| formula | symmetry | case | functional | valence band maximum below the vacuum level [eV] | measured |
|---|---|---|---|---|---|
| Ta2O5 | Pbam | (100) surface, ending in O over Ta, from the bulk band edges | HSE06 | 8.04 | - |
| orthorhombic chromic arsenate (CrAsO₄) | #74 | (100)-oriented surface, 2 O (out of 3 O) termination above 2 O, Cr₂As₂, 2 O, 3 O and CrAsO₂, from the bulk band edges | HSE06 | 8.51 | - |
| tetragonal AgCu₂TaSe₄(001) surface | #111 | half a plane of Ag termination above 2 Se, from the bulk band edges | r2SCAN+rVV10 | 4.36 | - |
| monoclinic Rb₂Gd₄Cu₄S₉(001) surface | #12 | S termination above Gd, from the bulk band edges | HSE06 | 4.73 | - |
| 9R-barium ruthenium trioxide(101̄1) surface | - | Ba termination above O, from the bulk band edges | HSE06 | 4.32 | - |
| rhombohedral LiRuF₆(0001) surface | #148 | half a plane of Li termination above 3 F, from the bulk band edges | r2SCAN | 9.49 | - |
| cubic cesium strontium trifluoride (CsSrF₃) | #221 | (210)-oriented surface, CsF termination above SrF₂, from the bulk band edges | HSE06 | 7.89 | - |
| CuSO4 | Pnma | (010) surface, ending in half a plane of O over half a plane of SO2, half a plane of O and Cu, from the bulk band edges | r2SCAN | 8.81 | - |
| rhombohedral Y₆WO₁₂(213̄4) surface | #148 | 2 O termination above Y₆WO₈, from the bulk band edges | HSE06 | 6.39 | - |
| barite-type barium chromate(VI) | - | (100)-oriented surface, BaO termination above O, from the bulk band edges | HSE06 | 6.80 | - |
| LiScF4 | I41/a | (112) surface, ending in F over F and F, from the bulk band edges | r2SCAN | 9.61 | - |
| tetragonal AgPdAuF₆(110) surface | #102 | F termination above 2 F, from the bulk band edges | HSE06 | 7.75 | - |
| orthorhombic manganese(II) orthogermanate (Mn₂GeO₄) | #62 | (110)-oriented surface, 2 O termination above GeO, from the bulk band edges | HSE06 | 6.38 | - |
| trigonal caesium bismuth bromide (Cs₃Bi₂Br₉) | #164 | (101̄0)-oriented surface, half a plane of CsBr termination above 2 Br, from the bulk band edges | HSE06 | 6.37 | - |
| monoclinic Cu₂GeO₃(010) surface | #9 | O termination above Cu, from the bulk band edges | r2SCAN | 4.87 | - |
| SrGe2F6 | C2/m | (110) surface, ending in F over Ge, from the bulk band edges | r2SCAN+rVV10 | 6.51 | - |
| CaF2 | Pnma | (100) surface, ending in F over F and 2 Ca, from the bulk band edges | HSE06 | 9.80 | CaF2 (Fm-3m): ionisation energy 11.96 eV (printed as work function, Fermi energy plus half the gap) |
| orthorhombic Ba₆Bi₂Te₃O₁₈(011) surface | #71 | Ba termination above O and 2 O, from the bulk band edges | r2SCAN | 3.94 | - |
| orthorhombic molybdic anhydride (MoO₃) | #33 | (100)-oriented surface, O termination above half a plane of O and Mo, from the bulk band edges | r2SCAN | 8.56 | MoO3 (Pnma): ionisation energy 9.5 eV |
| trigonal Li₂CeP₂(101̄2) surface | #164 | P termination above Li, from the bulk band edges | HSE06 | 4.78 | - |
| triclinic C₁₈H₃₂MnN₂O₈P₂(010) surface | #2 | H termination above H, CH (out of CH₂O), 2 H (out of C₂H₃), H, C₂H (out of C₂H₃), CO, HO (out of CH₂O), H, P and 2 H, from the bulk band edges | r2SCAN+rVV10 | 3.91 | - |
| RbNbO3 | P-1 | (010) surface, ending in half a plane of Rb over O, from the bulk band edges | r2SCAN | 3.92 | - |
| trigonal K₃NaP₂O₆F₂(101̄0) surface | #164 | half a plane of KNa termination above 2 O, from the bulk band edges | r2SCAN | 4.90 | - |
| orthorhombic CuInSeS(110) surface | #24 | Se termination above CuIn, from the bulk band edges | HSE06 | 5.68 | - |